Relaxed structures from a DFT study of one Ga atom on free-standing monolayer 1H-MoTe2 with two Te vacancies, one in each face and as close as they can be

They can include metastable forms and reference structures, such as a clean host or a free molecule. Learned potentials proposed many of the starting structures, and made any amorphous part.

A slab (GaMo21Te40, net moment 1 μB), relaxed in r2SCAN+rVV10:
62
Lattice="15.928 3.0653 0 -10.6187 12.2614 0 0 0 18" pbc="T T F"
Te -1.674 2.871 6.847
Te 1.726 2.937 6.822
Te 5.314 3.035 6.803
Te 8.908 3.044 6.822
Te -3.53 6.067 6.829
Te 0 6.083 6.808
Te 3.532 6.08 6.814
Te 7.093 6.108 6.809
Te 10.652 6.097 6.811
Te -5.352 9.184 6.809
Te -1.783 9.171 6.818
Te 1.776 9.182 6.82
Te 5.299 9.18 6.802
Te 8.819 9.208 6.822
Te -3.581 12.244 6.823
Te 0.005 12.245 6.809
Te -7.258 12.265 6.842
Te 3.588 12.32 6.814
Te 6.945 12.383 6.849
Te 12.587 3.045 6.85
Mo 1.396 0.903 8.593
Mo 5.24 1.017 8.6
Mo 14.596 3.805 8.627
Mo 0.016 4.033 8.612
Mo 3.533 4.017 8.6
Mo 7.099 4.059 8.601
Mo 10.709 4.069 8.608
Mo -5.317 7.138 8.605
Mo -1.759 7.112 8.607
Mo 1.765 7.117 8.605
Mo 5.308 7.126 8.601
Mo 8.863 7.135 8.604
Mo 12.431 7.054 8.608
Mo -7.13 10.219 8.605
Mo -3.574 10.191 8.605
Mo -0.002 10.206 8.606
Mo 3.562 10.224 8.601
Mo 7.017 10.243 8.601
Mo -1.769 13.253 8.605
Mo 1.793 13.253 8.612
Mo 5.17 13.632 8.596
Te -7.264 12.275 10.349
Te 6.937 12.384 10.345
Te -1.679 2.885 10.377
Te 1.728 2.936 10.385
Te 5.315 3.037 10.397
Te 8.901 3.045 10.386
Te 12.568 3.038 10.375
Te -3.532 6.07 10.385
Te 0.002 6.089 10.407
Te 3.535 6.077 10.389
Te 7.091 6.107 10.394
Te 10.644 6.101 10.402
Te -5.352 9.184 10.401
Te -1.784 9.171 10.392
Te 1.779 9.183 10.39
Te 5.3 9.176 10.4
Te 8.816 9.208 10.384
Te -3.585 12.245 10.386
Te 0.001 12.242 10.407
Te 3.588 12.319 10.395
Ga 15.868 3.058 11.198

A slab (GaMo21Te40, net moment 1 μB), relaxed in r2SCAN+rVV10:
62
Lattice="15.928 3.0653 0 -10.6187 12.2614 0 0 0 18" pbc="T T F"
Te -1.7 2.939 6.827
Te 5.311 3.027 6.814
Te 8.903 3.057 6.822
Te 12.56 3.085 6.839
Te -3.507 6.095 6.824
Te 0.031 6.09 6.815
Te 3.537 6.061 6.829
Te 7.089 6.112 6.814
Te 10.642 6.124 6.802
Te -5.297 9.186 6.814
Te -1.736 9.183 6.823
Te 1.826 9.215 6.833
Te 5.324 9.197 6.815
Te 8.847 9.212 6.821
Te -7.2 12.241 6.834
Te -3.54 12.251 6.829
Te 0.056 12.271 6.814
Te 7.031 12.363 6.834
Te 1.705 2.849 6.863
Te 3.686 12.414 6.856
Mo 1.456 0.669 8.623
Mo 14.503 3.927 8.59
Mo 0.007 4.034 8.613
Mo 3.53 3.985 8.611
Mo 7.099 4.062 8.607
Mo 10.694 4.101 8.602
Mo -5.289 7.142 8.61
Mo -1.731 7.122 8.61
Mo 1.788 7.135 8.611
Mo 5.317 7.131 8.608
Mo 8.864 7.146 8.605
Mo 12.42 7.09 8.603
Mo -7.073 10.209 8.618
Mo -3.528 10.198 8.612
Mo 0.039 10.23 8.611
Mo 3.615 10.271 8.611
Mo 7.066 10.251 8.61
Mo -5.349 13.263 8.612
Mo -1.732 13.27 8.609
Mo 1.831 13.308 8.612
Mo 5.459 13.702 8.618
Te -1.705 2.928 10.375
Te 1.708 2.856 10.359
Te 5.319 3.031 10.407
Te 8.908 3.061 10.39
Te 12.567 3.095 10.361
Te -3.507 6.088 10.392
Te 0.03 6.092 10.408
Te 3.54 6.064 10.39
Te 7.093 6.113 10.399
Te 10.641 6.123 10.403
Te -5.291 9.18 10.412
Te -1.735 9.183 10.397
Te 1.825 9.215 10.391
Te 5.326 9.19 10.404
Te 8.848 9.206 10.394
Te -7.184 12.233 10.403
Te -3.537 12.252 10.393
Te 0.053 12.271 10.407
Te 3.688 12.41 10.36
Te 7.045 12.354 10.4
Ga -10.515 12.216 11.198

A slab (GaMo21Te40, net moment 1 μB), relaxed in r2SCAN+rVV10:
62
Lattice="15.928 3.0653 0 -10.6187 12.2614 0 0 0 18" pbc="T T F"
Te -1.723 3.06 7.131
Te 1.728 3.058 7.135
Te 3.542 12.265 7.13
Te 7.061 12.265 7.137
Te 5.288 3.057 7.237
Te 8.878 3.068 7.17
Te 12.519 3.087 7.191
Te -3.539 6.141 7.165
Te -0.009 6.118 7.238
Te 3.534 6.129 7.163
Te 7.088 6.123 7.163
Te 10.659 6.119 7.234
Te -1.786 9.216 7.161
Te 1.753 9.196 7.159
Te 5.304 9.207 7.237
Te 8.857 9.185 7.157
Te -7.205 12.281 7.186
Te -3.565 12.275 7.171
Te -5.364 9.229 7.25
Te 0.039 12.294 7.253
Mo 1.744 1.148 9.015
Mo -0.001 4 8.997
Mo 10.672 4.02 8.983
Mo -3.45 4.117 8.98
Mo 3.456 4.11 8.981
Mo 7.125 4.104 8.978
Mo 14.188 4.22 9.019
Mo -5.32 7.104 8.975
Mo 5.312 7.098 8.974
Mo -1.821 7.194 8.978
Mo 1.809 7.181 8.976
Mo 8.827 7.165 8.975
Mo -0.003 10.173 8.978
Mo -7.222 10.266 9
Mo -3.516 10.259 8.98
Mo 3.462 10.257 8.978
Mo 7.148 10.252 8.977
Mo 5.299 13.033 9.023
Mo -5.359 13.22 8.982
Mo -1.816 13.317 8.982
Mo 1.904 13.327 9
Ga 5.314 15.141 10.233
Te 5.293 3.062 10.721
Te -0.008 6.137 10.725
Te 10.651 6.123 10.722
Te -5.347 9.217 10.717
Te 5.306 9.199 10.71
Te 0.023 12.281 10.717
Te 8.871 3.07 10.792
Te 12.492 3.089 10.812
Te -3.541 6.145 10.79
Te 3.538 6.135 10.789
Te 7.088 6.125 10.788
Te -1.785 9.215 10.795
Te 1.752 9.194 10.798
Te 8.858 9.181 10.794
Te -7.179 12.292 10.813
Te -3.564 12.273 10.794
Te -1.744 3.079 10.856
Te 1.745 3.075 10.852
Te 3.538 12.228 10.87
Te 7.07 12.227 10.866

A slab (GaMo21Te40, net moment 1 μB), relaxed in r2SCAN+rVV10:
62
Lattice="15.928 3.0653 0 -10.6187 12.2614 0 0 0 18" pbc="T T F"
Te 1.671 2.889 6.849
Te -1.724 2.979 6.814
Te 5.282 3.038 6.81
Te 8.893 3.07 6.822
Te 12.581 3.105 6.848
Te -3.536 6.117 6.819
Te 0.001 6.119 6.808
Te 3.51 6.075 6.821
Te 7.071 6.114 6.808
Te 10.629 6.131 6.801
Te -5.333 9.205 6.808
Te -1.767 9.205 6.818
Te 1.794 9.225 6.822
Te 5.299 9.191 6.802
Te 8.826 9.212 6.814
Te -7.279 12.261 6.846
Te -3.582 12.27 6.828
Te 0.03 12.289 6.808
Te 7.007 12.348 6.82
Te 3.65 12.397 6.84
Mo 1.323 0.772 8.625
Mo 5.22 1.019 8.607
Mo 3.497 4.003 8.607
Mo 14.55 4.017 8.595
Mo -0.019 4.067 8.611
Mo 7.075 4.068 8.603
Mo 10.691 4.112 8.6
Mo -1.761 7.145 8.606
Mo 5.294 7.134 8.6
Mo 12.401 7.114 8.601
Mo -5.32 7.16 8.604
Mo 1.761 7.151 8.605
Mo 8.845 7.151 8.6
Mo -7.118 10.217 8.611
Mo -3.562 10.214 8.606
Mo 0.013 10.246 8.604
Mo 7.039 10.243 8.599
Mo 3.588 10.263 8.599
Mo -1.761 13.282 8.604
Mo 1.816 13.311 8.604
Mo 5.407 13.649 8.592
Te 12.587 3.111 10.345
Te 3.662 12.396 10.349
Te 1.675 2.909 10.374
Te -1.725 2.978 10.393
Te 5.289 3.043 10.402
Te 8.894 3.072 10.383
Te -3.537 6.113 10.389
Te 0.001 6.125 10.406
Te 3.515 6.08 10.385
Te 7.071 6.117 10.393
Te 10.625 6.133 10.4
Te -5.33 9.201 10.406
Te -1.766 9.206 10.391
Te 1.797 9.228 10.385
Te 5.3 9.189 10.396
Te 8.822 9.212 10.388
Te -7.265 12.259 10.376
Te -3.578 12.269 10.384
Te 0.03 12.289 10.4
Te 7.005 12.347 10.383
Ga 0.036 0.043 11.199

A slab (GaMo21Te40, net moment 1 μB), relaxed in r2SCAN+rVV10:
62
Lattice="15.928 3.0653 0 -10.6187 12.2614 0 0 0 18" pbc="T T F"
Te 8.708 2.963 7.105
Te -3.474 6.252 7.109
Te -7.099 12.16 7.133
Te 12.282 2.929 7.155
Te 5.263 3.007 7.206
Te -1.665 3.178 7.19
Te 3.558 6.071 7.227
Te 7.119 6.097 7.215
Te 0.086 6.2 7.17
Te -5.254 9.163 7.196
Te -1.691 9.207 7.205
Te 5.369 9.203 7.214
Te 8.904 9.164 7.213
Te 1.887 9.266 7.217
Te -3.565 12.21 7.21
Te -0.016 12.231 7.177
Te 7.157 12.29 7.151
Te 1.7 2.798 7.285
Te 10.769 6.039 7.307
Te 3.741 12.468 7.273
Mo 1.754 0.529 9
Ga 15.086 3.605 9
Mo 10.38 3.794 9
Mo 3.515 3.981 9
Mo 7.067 4.027 9
Mo 0.077 4.218 9
Mo -3.386 4.396 9
Mo 12.803 4.837 9
Mo -5.234 7.129 9
Mo 5.35 7.128 9
Mo 8.903 7.117 9
Mo -1.712 7.164 9
Mo 1.821 7.195 9
Mo -7.007 10.174 9
Mo -3.495 10.174 9
Mo 0.065 10.242 9
Mo 7.143 10.232 9
Mo 3.664 10.302 9
Mo -5.354 13.221 9
Mo 1.728 13.207 9
Mo -1.798 13.255 9
Mo 5.714 13.538 9
Te 1.7 2.798 10.715
Te 10.769 6.039 10.693
Te 3.741 12.468 10.727
Te 12.282 2.929 10.844
Te 5.263 3.007 10.794
Te -1.665 3.178 10.81
Te 3.558 6.071 10.773
Te 7.119 6.097 10.785
Te 0.086 6.2 10.831
Te -5.254 9.163 10.804
Te -1.691 9.207 10.795
Te 5.369 9.203 10.786
Te 8.904 9.164 10.787
Te 1.887 9.266 10.783
Te -3.565 12.21 10.79
Te -0.016 12.231 10.823
Te 7.157 12.29 10.849
Te 8.708 2.963 10.895
Te -3.474 6.251 10.891
Te -7.099 12.16 10.867
